DFT results

AuCu2Sn(100) (Ama2, orthorhombic), 8.9 Å film by PW91 → WF 4.6 eV
Heusler MnNi2Sn(110) (Fm-3m, cubic), 8.4 Å film by DFT (PBEsol) → WF 4.5 eV
Co3Pd2 (I4/mmm), (110) surface, 7.4 Å film by DFT (PBE) → WF 4.6 eV
AsMn2P(010) (Pmc2_1, orthorhombic), 11.8 Å film by DFT (PBEsol) → WF 3.8 eV
Ag (Fm-3m), (001) surface, 4.1 Å film by DFT (PBE) → WF 4.4 eV [experiment: work function 4.64 eV (fcc, single crystal, (001) face)]
β-LiAl (Fd-3m), (110) surface, 4.5 Å film by r2SCAN+D3(BJ) → WF 3.7 eV
As4CZr4(100) (I4/mmm, tetragonal), 7.0 Å film by DFT (PBEsol) → WF 4.1 eV
GdPt3, film with its surfaces parallel to the (111) planes, about 9 Å thick by rVV10+U → WF 4.5 eV
CoNiSi(010) (Pnma, orthorhombic), 3.6 Å film by DFT (PBEsol) → WF 4.7 eV
AgMg3, film with its surfaces parallel to the (0001) planes, about 12 Å thick, with Zn for the outermost Ag by DFT (PBE) → WF 3.4 eV
Zr2CN (P4/mmm), (110) surface, 9.2 Å film by DFT-LDA → WF 3.3 eV
BCo2(101) (I4/mcm, tetragonal), 6.4 Å film by DFT (PBEsol) → WF 4.8 eV
Co2FeP2W(100) (Pmn2_1, orthorhombic), 3.6 Å film by DFT (PBE) → WF 4.5 eV
MgPb(110) (P4/mmm, tetragonal), 13.1 Å film by DFT-LDA → WF 4.1 eV
CIY, two-dimensional structure by DFT (r2SCAN) → WF 4.4 eV
Ag2Y3(100) (P4/mbm, tetragonal), 12.5 Å film by DFT (PBE) → WF 3.4 eV
Al2NiRu, film with its surfaces parallel to the (110) planes, about 10 Å thick, with Si for the outermost Al by DFT (PBEsol) → WF 5.0 eV
HfSb2Zn(11-20) (R3m, rhombohedral), 6.8 Å film by DFT (PBE) → WF 4.6 eV
LiO2Ti(110) (P4/mmm, tetragonal), 4.2 Å film by DFT (PBE) → WF 2.1 eV
SeTi(100) (Pnma, orthorhombic), 6.4 Å film by RPBE → WF 4.5 eV
AlB2-type B2Cr(11-20), 7.4 Å film by DFT (r2SCAN) (remark: doubtful) → WF 5.6 eV [experiment: B2Cr (P6/mmm): work function 3.36 eV (probably effective work function, thermionic emission)]
CuSe (P4/nmm, tetragonal), two-dimensional structure, 2 layers by r2SCAN+D3(BJ) → WF 5.8 eV
MoSTe7W3 (Pm, monoclinic), two-dimensional structure, 2 layers by PBE+rVV10L (remark: doubtful) → WF 4.4 eV
NbSi6Ta2(001) (C222, orthorhombic), 19.8 Å film by DFT (PBEsol) → WF 4.2 eV
Mo2W3(010) (Fmmm, orthorhombic), 4.5 Å film by PW91 → WF 4.6 eV
AuIn2Sn2 (Fmm2), (010) surface, 9.7 Å film by DFT (r2SCAN) → WF 4.2 eV
TaTiSi2, (100) film, about 10 Å thick (on the ordered crystal's own axes), with Nb for the outermost Ti by PBE+rVV10L → WF 4.2 eV
Fe2NiPt(110) (Pmmm, orthorhombic), 4.2 Å film by WC → WF 5.0 eV
CoHfNiSi2(100) (I-4m2, tetragonal), 3.7 Å film by AM05 (remark: doubtful: the cells may differ in a second way, such as a distortion that only some of them made, so their differences needn't come from the stated change) → WF 4.2 eV
N5NbTi2Zr2(100) (C2/m, monoclinic), 4.5 Å film by DFT (PBE) → WF 4.0 eV
TiNbSi4 (F222), (110) surface, 6.2 Å film by DFT (PBEsol) → WF 4.2 eV
CuO(101) (P4_2/mmc, tetragonal), 5.0 Å film by PBE+D3(BJ) → WF 5.1 eV [experiment: CuO (C2/c): work function 5.34 eV (photoelectric threshold of semiconductor, surface possibly not fully clean)]